a-HfO2/a-In3GaZn2O8 interface with a nearby oxygen vacancy (0.1 Å into the amorphous HfO2 from interface 2, at a site bonded to 2 Hf + 1 Zn) was studied in HSE06 (remark: one site in one model; one charge is only metastable; a nearby site is lower; a lower state of another sort isn't counted; a lower structure may be missing; this method missed its lab check), where its +2/0 trap level above the valence band edge of amorphous In3GaZn2O8 equals 3.83 eV, its E_CBM(a-In3GaZn2O8) − ε(+2/0) equals -1.56 eV, its +2/0 trap level above the valence band edge of amorphous HfO2 equals 3.79 eV and its E_CBM(a-HfO2) − ε(+2/0) equals 1.76 eV.

near-interfacial V_In defect containing 2 added H atoms, a-Al2O3 on a-In3GaZn2O8 (2.3 Å into the amorphous In3GaZn2O8 from interface 1) was studied in HISS (remark: one site in one model; a metastable level in HSE06; the glass itself may hold the carrier; the same calculation in HSE06 missed its lab check), where its +1/0 trap level above the valence band edge of amorphous In3GaZn2O8 equals 3.04 eV.